Simulation summary

Calculations on the Cs2SrZn2S4 (010) surface (C2/m) (4.1 Å slab) with hybrid DFT (HSE06) yield a surface energy of 0.4 J/m2.
Calculations on the Al2PAs (110) surface (I-42d) (5.9 Å slab) with r2SCAN+D3(BJ)-ATM (remark: doubtful: it includes the strain energy of another functional's geometry) yield a surface energy of 1.1 J/m2.